Calculated properties

We ran DFT (PBEsol) on Au3CuSi4 (gold copper silicide) in No. 10 and found that its DOS near EF (about ±0.2 eV) is 0.343 states/eV per atom.